{"formula": "GeO", "case": "Al substituting for Ge in a sheet, 25% Al", "xc": "SCAN+rVV10", "remark": "doubtful", "electron affinity (EA) [eV]": 3.12}
{"formula": "CdPb2SeTe2", "sg": "P3m1, No. 156", "case": "(11-20) slab, 10.9 Å film", "xc": "WC", "electron affinity (EA) [eV]": 3.86}
{"formula": "ZrPtSe4", "sg": "C2/m", "case": "sheet, 1 layer", "xc": "HSE06+D3", "electron affinity (EA) [eV]": 4.43}
{"formula": "ZnBi2F8", "sg": "C2/m", "case": "(010) surface, 7.3 Å film", "xc": "r2SCAN+D3(BJ)", "electron affinity (EA) [eV]": 3.04}
{"formula": "MgPbSSe", "sg": "P-6m2, No. 187", "case": "(11-20) slab, 4.0 Å film", "xc": "HSE06", "electron affinity (EA) [eV]": 3.08}
{"formula": "LuNaO2", "sg": "R-3m, No. 166", "case": "(10-10) slab, 9.5 Å film", "xc": "r2SCAN", "electron affinity (EA) [eV]": 2.26}
{"formula": "MoN2Zn", "sg": "P6_3/mmc, No. 194", "case": "(11-20) slab, 5.8 Å film", "xc": "PBEsol", "electron affinity (EA) [eV]": 4.00}
{"formula": "Ga5InSe5Te", "case": "neutral point defect In_Ga (site 1 of 5) in a sheet, 36-atom cell", "xc": "SOGGA", "remark": "doubtful", "electron affinity (EA) [eV]": 4.00}
{"formula": "Ga2Ge2O7", "sg": "P2_1/c, No. 14", "case": "(010) slab, 14.6 Å film", "xc": "LDA", "electron affinity (EA) [eV]": 6.06}
{"formula": "In4S3Se3", "sg": "C2, No. 5", "case": "(100) slab, 4.9 Å film", "xc": "r2SCAN", "electron affinity (EA) [eV]": 5.19}
{"formula": "PtS2 (platinum disulphide)", "sg": "P6_3mc, No. 186", "case": "freestanding sheet, 1 layer", "xc": "LDA", "electron affinity (EA) [eV]": 4.77}
{"formula": "MgO3Zn2", "sg": "P-3m1, No. 164", "case": "(11-20) slab, 4.5 Å film", "xc": "r2SCAN", "electron affinity (EA) [eV]": 4.38}
{"formula": "MgS2", "sg": "Pa-3, No. 205", "case": "(110) slab, 8.6 Å film", "xc": "r2SCAN", "electron affinity (EA) [eV]": 3.28}
{"formula": "HgMg2S3", "sg": "Fdd2, No. 43", "case": "(010) slab, 18.2 Å film", "xc": "HSE06", "electron affinity (EA) [eV]": 3.93}
{"formula": "ClCsHORb", "sg": "Cm, No. 8", "case": "(010) slab, 10.8 Å film", "xc": "r2SCAN", "electron affinity (EA) [eV]": 1.44}
{"formula": "Ge3S2Se2Sn", "sg": "R3m, No. 160", "case": "(11-20) slab, 3.9 Å film", "xc": "LDA", "electron affinity (EA) [eV]": 4.00}